We ran r2SCAN on monoclinic Nb$_2$FeGe$_2$ in No. 12 and found that its mean Bader basin volume (Nb) is 15.4 Å³, its mean Bader basin volume (Fe) is 12.3 Å³ and its mean Bader basin volume (Ge) is 17.0 Å³.